{"formula": "monoclinic LiVTe2", "sg": "C2/m", "xc": "r²SCAN+rVV10", "crystal density [g/cm3]": 5.65, "energy relative to competing phases [meV/atom]": 23, "energy of cohesion [eV per atom]": 3.67, "N(EF) [per eV per atom]": 0.31}